Calculated properties

Formula	Space group	Theory	Result
Tl2Zn(SO4)2·6H2O	P21/c	DFT-r2SCAN	mean net atomic charge of Tl from Bader analysis 0.86 e; mean net atomic charge of Zn from Bader analysis 1.45 e; mean net atomic charge of H from Bader analysis 0.64 e; mean net atomic charge of S from Bader analysis 4.06 e; mean net atomic charge of O from Bader analysis -1.36 e
ScAuZnIn	F-43m	DFT-r2SCAN	mean net atomic charge of Sc from Bader analysis 1.54 e; mean net atomic charge of Au from Bader analysis -1.40 e; mean net atomic charge of Zn from Bader analysis -0.36 e; mean net atomic charge of In from Bader analysis 0.22 e
CaCo(PO4)2	C2/m	r2SCAN+U	mean net atomic charge of Ca from Bader analysis 1.69 e; mean net atomic charge of Co from Bader analysis 1.88 e; mean net atomic charge of P from Bader analysis 3.88 e; mean net atomic charge of O from Bader analysis -1.42 e
HfMoAl	Amm2	DFT-r2SCAN	mean net atomic charge of Hf from Bader analysis 1.24 e; mean net atomic charge of Mo from Bader analysis -1.53 e; mean net atomic charge of Al from Bader analysis 0.29 e